First-principles data

Within r2SCAN with independent particles and HSE06's gap, Hg2CdO2 (space group C2/m, #12) (gap: HSE06, wavelength: 589, thickness: 500) is found to have an electronic permittivity by independent particles of 7.24.